PtSSe [Pc] / hybrid DFT (HSE06) / calculated energy band gap: 2.13 eV
B2BeCSr [Pnma] / hybrid DFT (HSE06) / calculated minimum direct energy gap: 1.10 eV
potassium silver carbide (KAgC2) [P4/mmm] / DFT (r2SCAN) / B0: 32 GPa
Li-Co-Rh compound LiCo3Rh4 [P4/mmm] / DFT (r2SCAN) / density: 9.69 g cm⁻³ / energy above the lowest-energy combination of other phases: 18 meV per atom / cohesive energy: 4.74 eV/atom / DOS at the Fermi level: 0.55 per eV per atom
sodium copper manganese oxide (NaCuMnO4) [P2_1/m] / r2SCAN+U (remark: the magnetic order is undecided) / maximum magnetic moment on an individual atom: 2.64 μB / net magnetization: 0.15 T / magnetic energy difference ΔE = E_other − EFM (lowest-energy other order): -31 meV per magnetic atom
sodium gallium telluride (NaGaTe2) [I4/mcm], start: r²SCAN / GW (G₀W₀@r2SCAN) / calculated energy band gap: 1.26 eV
Nb7B4C4 [Immm] / DFT-PBE / magnetic moment per atom: 0.00 Bohr magnetons per atom
Cl4F2Rb3Ti [I4/mmm] / r2SCAN+rVV10 / maximum magnetic moment on an individual atom: 0.63 μB / net magnetization: 0.00 T / magnetic energy difference ΔE = E_other − EFM (lowest-energy other order): -1 meV per magnetic atom